Computed values

Compound; Case; Method; Remark; Result
amorphous In-Zn mixed oxide with a molar In-to-Zn ratio of 1:5; "O atom (bonded to 2 In and 2 Zn; 2.96 Å from the defect) at interstitial H (charge +1; as a hydroxyl; nearest metals Zn at 2.4 Å, In at 2.8 Å, Zn at 2.8 Å, Zn at 2.8 Å and In at 2.9 Å)"; r2SCAN; "such values missed their lab check; a learned potential made the glass; includes a lasting rearrangement of the glass"; "C_Q (e²qQ/h) of ¹⁷O 1.24 MHz; EFG asymmetry parameter η 0.14"
amorphous In-Ga-Zn oxide (In:Ga:Zn = 1:1:4); "O atom (bonded to 3 Zn; 3.48 Å from the defect) at an O vacancy (charge 0; the missing O was bonded to 4 Zn; nearest metals Zn at 1.7 Å, Zn at 1.9 Å, Zn at 1.9 Å, Zn at 3.0 Å and In at 3.4 Å)"; LAK on r2SCAN geometries; "such values missed their lab check; a learned potential made the glass"; C_Q (e²qQ/h) of ¹⁷O 2.28 MHz
amorphous InGaZnO4 quenched at 270 K/ps; "O atom (bonded to 2 Ga; to 1 In and 2 Ga without the defect; 3.45 Å from the defect) at an O vacancy (charge +2; the missing O was bonded to 1 In and 2 Zn; nearest metals Zn at 2.6 Å, Zn at 2.7 Å, In at 3.1 Å, Zn at 3.5 Å and Ga at 3.6 Å)"; HSE06 on r2SCAN geometries; "such values missed their lab check; a learned potential made the glass; includes a lasting rearrangement of the glass"; C_Q (e²qQ/h) of ¹⁷O 4.44 MHz
amorphous In-Ga mixed oxide with a molar In-to-Ga ratio of 2:1; O atom (bonded to 1 In and 3 Ga at 1.83 to 2.42 Å), no defects, quench #1; r2SCAN; "such values missed their lab check; a learned potential made the glass"; "C_Q (e²qQ/h) of ¹⁷O -3.32 MHz; EFG asymmetry parameter η 0.39"
a-In–Ga–Zn–O with cation ratio In:Ga:Zn = 4:1:1; O atom (bonded to 2 In and 1 Zn at 1.98 to 2.09 Å), no defects, quench #1; r2SCAN; "such values missed their lab check; a learned potential made the glass"; "C_Q (e²qQ/h) of ¹⁷O 6.16 MHz; EFG asymmetry parameter η 0.19"
a-In–Ga–Zn–O with cation ratio In:Ga:Zn = 2:1:1; "O atom (bonded to 3 In and 1 Ga; 2.48 Å from the defect) at an O vacancy holding one H (charge -1; as H on metal; the missing O was bonded to 3 In and 1 Zn; nearest metals Ga at 1.6 Å, In at 1.7 Å, In at 2.4 Å, Zn at 3.0 Å and In at 3.6 Å)"; r2SCAN; "such values missed their lab check; a learned potential made the glass; metals trap two of the electrons, and in HSE06 such forms are almost never as stable as charge +1"; "C_Q (e²qQ/h) of ¹⁷O 3.49 MHz; EFG asymmetry parameter η 0.47"
amorphous In-Zn mixed oxide with a molar In-to-Zn ratio of 1:3; "O atom (bonded to 4 Zn; 3.02 Å from the defect) at an O vacancy (charge +2; the missing O was bonded to 4 Zn; nearest metals Zn at 2.4 Å, Zn at 2.5 Å, Zn at 2.5 Å, Zn at 2.6 Å and Zn at 2.8 Å)"; HSE06 on r2SCAN geometries; "such values missed their lab check; a learned potential made the glass"; C_Q (e²qQ/h) of ¹⁷O 1.11 MHz
a-In–Ga–Zn–O with cation ratio In:Ga:Zn = 10:1:1; "O atom (bonded to 4 In; 3.45 Å from the defect) at interstitial H (charge -1; as H on metal; nearest metals In at 1.9 Å, In at 2.2 Å, In at 2.5 Å, In at 3.4 Å and In at 3.6 Å)"; HSE06 on r2SCAN geometries; "such values missed their lab check; a learned potential made the glass; usually not the lowest form at this charge; includes a lasting rearrangement of the glass"; C_Q (e²qQ/h) of ¹⁷O 1.12 MHz
amorphous In-Zn oxide (In:Zn = 1:1); "O atom (bonded to 2 In and 2 Zn; 2.47 Å from the defect) at interstitial H (charge -1; as a hydroxyl; nearest metals In at 2.6 Å, Zn at 2.6 Å, In at 2.6 Å, Zn at 2.7 Å and In at 2.9 Å)"; LAK on r2SCAN geometries; "such values missed their lab check; a learned potential made the glass; it may ionize in a larger cell; metals trap two of the electrons, and in HSE06 such forms are almost never as stable as charge +1"; C_Q (e²qQ/h) of ¹⁷O 2.64 MHz
amorphous In-Ga mixed oxide with a molar In-to-Ga ratio of 3:1; "O atom (of a hydroxyl; neighbours Ga at 1.86 Å (which has 4 O), In at 2.19 Å (6 O); H at 0.992 Å; 0.99 Å from the defect) at an O vacancy holding two H (charge +2; as one H on metal and a hydroxyl; the missing O was bonded to 1 In and 2 Ga; nearest metals Ga at 1.7 Å, Ga at 2.2 Å, In at 2.4 Å, In at 3.2 Å and Ga at 3.4 Å)"; HSE06 on r2SCAN geometries; "such values missed their lab check; a learned potential made the glass; includes a lasting rearrangement of the glass; the sign means little, as η is near 1"; "C_Q (e²qQ/h) of ¹⁷O 5.52 MHz; EFG asymmetry parameter η 0.77"
amorphous In-Ga-Zn oxide (In:Ga:Zn = 2:2:1); O atom (bonded to 3 In at 2.07 to 2.11 Å), defect-free, quenched sample 6; LAK on r2SCAN geometries; "such values missed their lab check; a learned potential made the glass"; C_Q (e²qQ/h) of ¹⁷O 4.69 MHz
a-In–Ga–Zn–O with cation ratio In:Ga:Zn = 5:1:3; "O atom (bonded to 4 In; 2.92 Å from the defect) at an O vacancy holding one H (charge -1; as H on metal; the missing O was bonded to 2 In, 1 Ga and 1 Zn; nearest metals Ga at 2.0 Å, In at 2.2 Å, In at 2.2 Å, Zn at 2.3 Å and In at 3.4 Å)"; HSE06 on r2SCAN geometries; "such values missed their lab check; a learned potential made the glass; it may ionize in a larger cell; metals trap two of the electrons, and in HSE06 such forms are almost never as stable as charge +1"; C_Q (e²qQ/h) of ¹⁷O -2.43 MHz
a-In–Ga–Zn–O with cation ratio In:Ga:Zn = 3:1:2; "O atom (bonded to 2 In and 1 Ga; 3.36 Å from the defect) at interstitial H (charge -1; as a hydroxyl; nearest metals Ga at 2.4 Å, In at 2.6 Å, In at 2.7 Å, Zn at 3.3 Å and In at 3.6 Å)"; r2SCAN; "such values missed their lab check; a learned potential made the glass; it may ionize in a larger cell; metals trap two of the electrons, and in HSE06 such forms are almost never as stable as charge +1"; "C_Q (e²qQ/h) of ¹⁷O -4.62 MHz; EFG asymmetry parameter η 0.85"
amorphous In-Ga-Zn oxide (In:Ga:Zn = 1:4:1); "O atom (bonded to 3 Ga; to 4 Ga without the defect; 2.56 Å from the defect) at an O vacancy (charge +2; the missing O was bonded to 2 In and 1 Ga; nearest metals Ga at 2.2 Å, In at 2.5 Å, In at 2.6 Å, Ga at 3.1 Å and In at 3.4 Å)"; r2SCAN; "such values missed their lab check; a learned potential made the glass"; "C_Q (e²qQ/h) of ¹⁷O 5.35 MHz; EFG asymmetry parameter η 0.38"
a-In–Ga–Zn–O with cation ratio In:Ga:Zn = 2:1:3; "O atom (bonded to 3 In and 2 Zn; 2.66 Å from the defect) at interstitial H (charge -1; as H on metal; nearest metals In at 1.8 Å, In at 2.5 Å, In at 2.9 Å, In at 3.2 Å and Zn at 3.3 Å)"; HSE06 on r2SCAN geometries; "such values missed their lab check; a learned potential made the glass; usually not the lowest form at this charge"; C_Q (e²qQ/h) of ¹⁷O 1.42 MHz
a-In–Ga–Zn–O with cation ratio In:Ga:Zn = 1:3:6; "O atom (bonded to 3 Zn; 3.41 Å from the defect) at an O vacancy (charge 0; the missing O was bonded to 2 Ga and 2 Zn; nearest metals Ga at 1.4 Å, Ga at 1.6 Å, Zn at 2.1 Å, Zn at 2.5 Å and Zn at 3.3 Å)"; r2SCAN; "such values missed their lab check; a learned potential made the glass"; "C_Q (e²qQ/h) of ¹⁷O 4.38 MHz; EFG asymmetry parameter η 0.38"
amorphous-phase In2O3; O atom (bonded to 4 In at 2.09 to 2.25 Å), no defects, quench #4; r2SCAN with semicore states; "such values missed their lab check; a learned potential made the glass"; C_Q (e²qQ/h) of ¹⁷O -2.55 MHz
a-In–Ga–Zn–O with cation ratio In:Ga:Zn = 1:3:2; "O atom (bonded to 1 In and 3 Zn; 3.99 Å from the defect) at interstitial H (charge +1; as a hydroxyl; nearest metals Zn at 2.4 Å, Zn at 2.5 Å, In at 2.6 Å, Zn at 2.7 Å and Zn at 3.0 Å)"; r2SCAN; "such values missed their lab check; a learned potential made the glass"; "C_Q (e²qQ/h) of ¹⁷O -3.07 MHz; EFG asymmetry parameter η 0.54"
a-In–Ga–Zn–O with cation ratio In:Ga:Zn = 5:1:6; "O atom (bonded to 4 Zn; 1.83 Å from the defect) at an O vacancy (charge +2; the missing O was bonded to 1 In and 3 Zn; nearest metals Zn at 1.8 Å, Zn at 2.4 Å, Zn at 2.5 Å, Zn at 2.9 Å and In at 3.2 Å)"; LAK on r2SCAN geometries; "such values missed their lab check; a learned potential made the glass"; C_Q (e²qQ/h) of ¹⁷O -3.64 MHz
a-In–Ga–Zn–O with cation ratio In:Ga:Zn = 2:1:2; "O atom (bonded to 1 In and 3 Zn; 3.34 Å from the defect) at an O vacancy (charge +2; the missing O was bonded to 1 In, 1 Ga and 1 Zn; nearest metals Zn at 2.3 Å, Ga at 2.7 Å, In at 3.0 Å, In at 3.1 Å and Ga at 3.4 Å)"; r2SCAN; "such values missed their lab check; a learned potential made the glass"; "C_Q (e²qQ/h) of ¹⁷O -2.67 MHz; EFG asymmetry parameter η 0.12"